{"compound": "monoclinic ZrO2(-111), hydroxylated (4.5 bridging OH per nm²)", "system": "H2 adsorbed on a full inhibitor layer of 3-hexyne (bound by hexyne + H* → C6H11*; 3.0 per nm²), 1.33 nm² supercell, gas pressure 10 Pa", "method": "transition-state theory on optB88-vdW//r2SCAN+rVV10", "remark": "r2SCAN+rVV10 missed its lab check on layers' densities and losses", "log10 of the equilibrium fractional coverage by the intact molecule, ignoring reactions (250 °C)": -9.7}
{"compound": "the reaction CH3NH* → CH3N* + H* on Al-terminated Al3Ta(110)", "method": "optB88-vdW//rev-vdW-DF2", "remark": "not checked against measurements", "reaction energy (each species adsorbed separately) [eV]": 0.29}
{"compound": "OH-terminated amorphous TiO2 (4.1 OH nm⁻²)", "system": "(1-ethyl-1,4-cyclohexadiene)(ethylbenzene)ruthenium adsorbed, surface cell area 1.46 nm²", "method": "transition-state theory on HSE06-D3(BJ)//r2SCAN+rVV10", "remark": "not checked against measurements; crowded by its periodic images; one patch of a glass that a learned potential made", "Arrhenius activation energy of molecular desorption (250 °C) [eV]": 1.53, "log10 of the rate constant of molecular desorption in s⁻¹ (150 °C)": 0.1, "log10 of the rate constant of molecular desorption in s⁻¹ (250 °C)": 3.6, "log10 of the rate constant of molecular desorption in s⁻¹ (350 °C)": 6.0, "log10 of the rate constant of molecular desorption in s⁻¹ (450 °C)": 7.6}
{"compound": "layer of Ru adatoms on the Al-terminated (100) surface of RuAl", "system": "supercell area of 1.07 nm²", "method": "optB88-vdW//rev-vdW-DF2", "remark": "not checked against measurements; at best metastable in rev-vdW-DF2", "mean formation energy per adsorbate (22.3 per nm², against Ru(s)) [eV]": 0.52}
{"compound": "Al–ligand bond cleavage in adsorbed Al(CH3CH(CH2)CH3)3Cl yielding surface-bound Al(CH3CH(CH2)CH3)2Cl and CH3CH(CH2)CH3 fragments on Al-terminated Al3Ti(110)", "method": "rev-vdW-DF2", "remark": "this method missed its lab check; no saddle, as the path falls straight to the products", "energy of the proposed path's top above the adsorbed reactant [eV]": 0.32}
{"compound": "an isolated pair of neutral Co and Y atoms", "system": "lowest electronic state found", "method": "scalar-relativistic r2SCAN", "highest occupied orbital energy (1.2 Å apart) [eV]": -3.51, "highest occupied orbital energy (1.3 Å apart) [eV]": -3.51, "highest occupied orbital energy (1.4 Å apart) [eV]": -3.56, "highest occupied orbital energy (1.5 Å apart) [eV]": -3.63, "highest occupied orbital energy (1.6 Å apart) [eV]": -3.73, "highest occupied orbital energy (1.8 Å apart) [eV]": -3.95}
{"compound": "H/Si(100)-(2×1) with H-Si-Si-H dimers", "system": "etch step (*Si)SiBr3 → *SiBr + SiBr2(g) (SiBr2 leaving; once the site has reacted with 2 HBr), cell area 1.18 nm²", "method": "rev-vdW-DF2//r2SCAN+rVV10", "remark": "not checked against measurements; may include the relief of strain in an etched pit", "reaction energy (to the adsorbed products, before desorption) [eV]": 1.09}
{"compound": "AlMe2(OiPr) adsorbed on bare α-Al2O3(0001)", "system": "coverage 0.73 per nm², reacted: split into AlC4H10O (on Al and O) and CH3 (on Al), 1 Al-C bond opened", "method": "ωB97M-V//r2SCAN+rVV10", "remark": "not checked against measurements; counts from the monomer, though the vapour can be largely dimers; other products may be lower", "reactive adsorption energy from the gas (negative if exothermic) [eV]": -5.12}